Calculated properties

tetragonal (P42/nmc) ZrO2 with Mo on 6.25% of the cation sites and compensating vacancies on 3.12% of the cation sites, stress-free, one quasi-random Zr29Mo2O64 cell by r2SCAN (remark: the same calculation in r2SCAN+rVV10 missed its lab check; the tetragonal cell is distorted, and is tetragonal only on average) → direction-averaged clamped-strain static permittivity 41.8, smallest eigenvalue of the static ε_r tensor at zero strain change 22.4, intermediate principal value of the clamped static dielectric tensor 48.4, maximum principal value of the clamped static dielectric tensor (constant strain) 54.5
Ga-doped monoclinic ZrO₂ (P21/c) with Ga on 6.25% of cation sites and charge-compensating vacancies on 1.56% of O sites, Zr₃₀Ga₂O₆₃ SQS supercell, one configuration, matched to the polar phase's (111) plane at +2% biaxial strain, own lowest-energy orientation by r2SCAN+rVV10 (remark: not checked against measurements; functionals disagree widely) → direction-averaged clamped-strain static permittivity 35.1, static permittivity normal to the film at fixed strain, with its long axis at about 55° to the film's normal, its twofold axis at about 55° to the film's normal and the normal within its obtuse angle 40.9, smallest eigenvalue of the static ε_r tensor at zero strain change 21.5, intermediate principal value of the clamped static dielectric tensor 22.6, maximum principal value of the clamped static dielectric tensor (constant strain) 61.2
tetragonal ZrO₂:Mg,W (P42/nmc, 3.12% Mg and 3.12% W relative to all cations), cell and ions relaxed to zero stress, single Zr₃₀MgWO₆₄ SQS cell by r2SCAN (remark: the same calculation in r2SCAN+rVV10 missed its lab check) → direction-averaged clamped-strain static permittivity 57.7, smallest eigenvalue of the static ε_r tensor at zero strain change 19.2, intermediate principal value of the clamped static dielectric tensor 72.9, maximum principal value of the clamped static dielectric tensor (constant strain) 81.1
Be-alloyed rock-salt MgO containing 2 Be in place of Mg per 16 formula units, one quasi-random cell, stress-free, space group Cm, pseudocubic axes a ≤ b ≤ c, single domain at 0 K and fixed strain by r2SCAN+rVV10 with PBEsol's Born charges and ε∞ (remark: this method missed its lab check; r2SCAN+rVV10 misses the rise in permittivity seen in real (Be,Mg)O films) → Tr(ε_static)/3 9.70, static dielectric constant along a 9.44, ε_b(0) 9.44, static dielectric constant along c 10.2
tetragonal (P42/nmc) Hf0.5Zr0.5O2 with Al on 6.25% of the cation sites, compensating vacancies on 1.56% of the O sites and uncompensated vacancies on 3.12% of the O sites, stress-free, one quasi-random Hf15Zr15Al2O61 cell by r2SCAN+rVV10 (remark: this method missed its lab check; the cell is held, and may deform if free; functionals disagree widely) → direction-averaged clamped-strain static permittivity 64.7, smallest eigenvalue of the static ε_r tensor at zero strain change 18.9, intermediate principal value of the clamped static dielectric tensor 61.7, maximum principal value of the clamped static dielectric tensor (constant strain) 113.7
polar orthorhombic (Pca2_1) HfO₂, Gd on 6.25% of cation sites, Ti on 3.12% of cation sites, compensating O vacancies on 1.56% of O sites, cell and ions relaxed to zero stress, single Hf₂₉Gd₂TiO₆₃ SQS cell by r2SCAN → direction-averaged clamped-strain static permittivity 23.4, ε_aa(0) at fixed strain, a being the long axis 19.8, ε_22^S (static) 24.5, low-frequency dielectric constant along [001], the polar axis, at constant strain 26.0
rutile TiO2 with 1 N for O and 1 interstitial H in 8 formula units, lowest arrangement found, stress-free, space group Cm, the ideal rutile cell's axes a ≤ b, single domain at 0 K and fixed strain by LDA (remark: the same calculation in r2SCAN+rVV10 missed its lab check; undoped rutile TiO2 comes out much too soft) → Tr(ε_static)/3 194, static dielectric constant along a 145, ε_b(0) 191, static dielectric constant along c 246
polar orthorhombic (Pca21) Hf₀.₅Zr₀.₅O₂ with Sr on 3.12% of the cation sites and compensating vacancies on 1.56% of the O sites, (111) film, ε_xx = ε_yy = +3%, single SQS cell (Zr₁₆Hf₁₅SrO₆₃) by r2SCAN (remark: not checked against measurements) → direction-averaged clamped-strain static permittivity 30.5, κ along the surface normal of the film (static, fixed strain) 29.2, average high-frequency dielectric constant ε_∞ 4.78, ε_aa(0) at fixed strain, a being the long axis 22.7, ε_22^S (static) 31.8, low-frequency dielectric constant along [001], the polar axis, at constant strain 36.9
polar orthorhombic (Pca21) HfO₂ with Mg on 6.25% of the cation sites and compensating vacancies on 3.12% of the O sites, (111) film, ε_xx = ε_yy = 0%, single SQS cell (Hf₃₀Mg₂O₆₂) by LDA (remark: not checked against measurements) → direction-averaged clamped-strain static permittivity 20.9, κ along the surface normal of the film (static, fixed strain) 21.4, average high-frequency dielectric constant ε_∞ 5.00, ε_aa(0) at fixed strain, a being the long axis 18.6, ε_22^S (static) 22.1, low-frequency dielectric constant along [001], the polar axis, at constant strain 22.2
tetragonal (P42/nmc) Hf0.5Zr0.5O2 with La on 6.25% of the cation sites and compensating vacancies on 1.56% of the O sites, clamped to the polar phase's (001) plane at -1% biaxial strain, in its own lowest orientation, one quasi-random Hf15Zr15La2O63 cell by r2SCAN+rVV10 (remark: this method missed its lab check; the tetragonal cell is distorted, and is tetragonal only on average) → direction-averaged clamped-strain static permittivity 53.7, static ε^S_33 in the film frame, with the fourfold axis in the film plane 52.9, smallest eigenvalue of the static ε_r tensor at zero strain change 20.9, intermediate principal value of the clamped static dielectric tensor 50.5, maximum principal value of the clamped static dielectric tensor (constant strain) 89.8
C-alloyed polar Pca2₁ Hf₀.₅Zr₀.₅O₂ with C on 3.12% of cation sites, cell and ions relaxed to zero stress, single Zr₁₆Hf₁₅CO₆₄ SQS cell by HSE06 → direction-averaged clamped-strain static permittivity 22.0, ε_aa(0) at fixed strain, a being the long axis 19.5, ε_22^S (static) 22.8, low-frequency dielectric constant along [001], the polar axis, at constant strain 23.7
t-HfO₂:Sr (P42/nmc) with 6.25% Sr on the cation sublattice and 3.12% charge-compensating V_O on the O sublattice, Hf₃₀Sr₂O₆₂ SQS supercell, one configuration, matched to the polar phase's (001) plane at 0% biaxial strain, own lowest-energy orientation by LDA (remark: the same calculation in r2SCAN+rVV10 missed its lab check; the tetragonal cell is distorted, and is tetragonal only on average) → direction-averaged clamped-strain static permittivity 26.7, static ε^S_33 in the film frame, with the fourfold axis in the film plane 27.9, smallest eigenvalue of the static ε_r tensor at zero strain change 23.2, intermediate principal value of the clamped static dielectric tensor 27.7, maximum principal value of the clamped static dielectric tensor (constant strain) 29.1
polar orthorhombic (Pca21) HfO2 with Dy on 6.25% of the cation sites and compensating vacancies on 1.56% of the O sites, stress-free, one quasi-random Hf30Dy2O63 cell by PBEsol → direction-averaged clamped-strain static permittivity 22.4, ε_aa(0) at fixed strain, a being the long axis 19.9, ε_22^S (static) 24.2, low-frequency dielectric constant along [001], the polar axis, at constant strain 23.1
Be-alloyed rock-salt MgO containing 1 Be in place of Mg per 16 formula units, (111) film at +2% biaxial strain, space group Cm, pseudocubic axes a ≤ b ≤ c, single domain at 0 K and fixed strain by LDA (remark: the same calculation in r2SCAN+rVV10 missed its lab check; r2SCAN+rVV10 misses the rise in permittivity seen in real (Be,Mg)O films) → Tr(ε_static)/3 10.5, out-of-plane static κ 10.3, static dielectric constant along a 10.3, ε_b(0) 10.6, static dielectric constant along c 10.6
P21/c-phase ZrO₂ with 3.12% of cation sites Gd, 3.12% of cation sites Sc and 1.56% of O sites vacant to compensate charge, cell and ions relaxed to zero stress, single Zr₃₀GdScO₆₃ SQS cell by HSE06 → direction-averaged clamped-strain static permittivity 19.2, smallest eigenvalue of the static ε_r tensor at zero strain change 16.3, intermediate principal value of the clamped static dielectric tensor 19.9, maximum principal value of the clamped static dielectric tensor (constant strain) 21.3
perovskite polymorph of SrTiO₃, (111) film clamped to the lattice of SrRuO3, space group R3c, pseudocubic axes a ≤ b ≤ c, single domain at 0 K and fixed strain by PBEsol (remark: the same calculation in r2SCAN+rVV10 missed its lab check; functionals disagree over twofold along one direction; functionals disagree on whether it's polar; the cell is polar, so this may be a frozen ferroelectric's response; omits the quantum motion that keeps real SrTiO3 non-polar) → Tr(ε_static)/3 260, out-of-plane static κ 146, static dielectric constant along a 255, ε_b(0) 255, static dielectric constant along c 272
Tm-doped monoclinic ZrO₂ (P21/c) with Tm on 18.8% of cation sites and charge-compensating vacancies on 4.69% of O sites, cell and ions relaxed to zero stress, single Zr₂₆Tm₆O₆₁ SQS cell by r2SCAN (remark: the monoclinic phase is strongly distorted) → direction-averaged clamped-strain static permittivity 20.1, smallest eigenvalue of the static ε_r tensor at zero strain change 18.0, intermediate principal value of the clamped static dielectric tensor 20.5, maximum principal value of the clamped static dielectric tensor (constant strain) 21.8
monoclinic (P21/c) Hf0.5Zr0.5O2 with Eu on 18.8% of the cation sites and compensating vacancies on 4.69% of the O sites, stress-free, one quasi-random Hf13Zr13Eu6O61 cell by LDA → direction-averaged clamped-strain static permittivity 18.0, smallest eigenvalue of the static ε_r tensor at zero strain change 15.9, intermediate principal value of the clamped static dielectric tensor 18.5, maximum principal value of the clamped static dielectric tensor (constant strain) 19.5
tetragonal (P42/nmc) HfO2 with Al on 6.25% of the cation sites, Y on 6.25% of the cation sites and compensating vacancies on 3.12% of the O sites, stress-free, one quasi-random Hf28Al2Y2O62 cell by LDA (remark: the same calculation in r2SCAN+rVV10 missed its lab check; the tetragonal cell is distorted, and is tetragonal only on average) → direction-averaged clamped-strain static permittivity 27.2, smallest eigenvalue of the static ε_r tensor at zero strain change 23.3, intermediate principal value of the clamped static dielectric tensor 25.5, maximum principal value of the clamped static dielectric tensor (constant strain) 32.6
monoclinic HfO₂, space group P21/c, with Y on 9.38% and P on 9.38% of cation sites, cell and ions relaxed to zero stress, single Hf₂₆Y₃P₃O₆₄ SQS cell by LDA → direction-averaged clamped-strain static permittivity 17.0, smallest eigenvalue of the static ε_r tensor at zero strain change 14.9, intermediate principal value of the clamped static dielectric tensor 15.9, maximum principal value of the clamped static dielectric tensor (constant strain) 20.2
monoclinic Hf₀.₅Zr₀.₅O₂ (P21/c) alloyed with Ce at 12.5% of the metal sites, Hf₁₄Zr₁₄Ce₄O₆₄ SQS supercell, one configuration, matched to the polar phase's (001) plane at -2% biaxial strain, own lowest-energy orientation by r2SCAN+rVV10 (remark: not checked against measurements; the monoclinic phase is strongly distorted) → direction-averaged clamped-strain static permittivity 21.0, zero-frequency out-of-plane permittivity, strain-clamped, with the long axis along the film normal and an in-plane twofold axis 18.6, average high-frequency dielectric constant ε_∞ 4.98, smallest eigenvalue of the static ε_r tensor at zero strain change 18.3, intermediate principal value of the clamped static dielectric tensor 19.7, maximum principal value of the clamped static dielectric tensor (constant strain) 24.9
coherent, periodic (110) multilayer of perovskite-phase SrTiO₃ and LaAlO₃, 3 and 1 cation planes in turn, stress-free, space group Pmma, pseudocubic axes a ≤ b, single domain at 0 K and fixed strain by PBEsol (remark: the same calculation in r2SCAN+rVV10 missed its lab check; its symmetry isn't settled; omits the quantum motion that keeps real SrTiO3 non-polar) → Tr(ε_static)/3 132, static permittivity ε_⊥ perpendicular to the layers 108, static dielectric constant along a 93.5, ε_b(0) 93.5, static dielectric constant along c 208
Al- and V-codoped o-ZrO₂ (Pca2₁), Al at 9.38% and V at 9.38% of the cation sublattice, cell and ions relaxed to zero stress, single Zr₂₆Al₃V₃O₆₄ SQS cell by r2SCAN+rVV10 (remark: the polar phase is strongly distorted; linear only in small fields) → direction-averaged clamped-strain static permittivity 39.6, ε_aa(0) at fixed strain, a being the long axis 35.6, ε_22^S (static) 34.8, low-frequency dielectric constant along [001], the polar axis, at constant strain 48.5
Yb-doped monoclinic Hf₀.₅Zr₀.₅O₂ (P21/c) with Yb on 12.5% of cation sites and charge-compensating vacancies on 3.12% of O sites, cell and ions relaxed to zero stress, single Hf₁₄Zr₁₄Yb₄O₆₂ SQS cell by HSE06 → direction-averaged clamped-strain static permittivity 17.3, smallest eigenvalue of the static ε_r tensor at zero strain change 14.9, intermediate principal value of the clamped static dielectric tensor 17.7, maximum principal value of the clamped static dielectric tensor (constant strain) 19.2